Calculated properties

According to GGA-PBEsol, Sn₃Te₁₀V₂ (space group C2/m, monoclinic) has a magnetization M of 0.10 μB per atom.
At the HSE level, the (110) surface of Fe₃MnPdPt (space group Pmm2, orthorhombic) (4.3 Å slab) shows a magnetization M of 2.51 μB per atom.